Computed values

- LiHS in Cmc21, No. 36: r²SCAN formation enthalpy -0.80 eV atom⁻¹ [experiment: LiHS (phase not stated): formation enthalpy -254.4 kJ/mol]
- BeGeN2 in Pna21, No. 33: GGA-PBE formation enthalpy -0.59 eV atom⁻¹
- Ge in P-3m1, No. 164: r²SCAN formation enthalpy 0.13 eV atom⁻¹
- Co2Mn2Th3Si4 in Immm, No. 71: r²SCAN formation enthalpy -0.65 eV atom⁻¹
- PaAcO4 in Fd-3m, No. 227: r²SCAN formation enthalpy -3.92 eV atom⁻¹
- cubic CdF2: r²SCAN formation enthalpy -2.50 eV atom⁻¹ [experiment: formation enthalpy -700.4 kJ/mol (C1 (fluorite), 298.15 K)]
- AgCsSiAs2 in Cmme, No. 67: r²SCAN formation enthalpy -0.37 eV atom⁻¹
- W2ZrMnI12 in P2/m, No. 10: r2SCAN+U+rVV10 formation enthalpy -0.59 eV atom⁻¹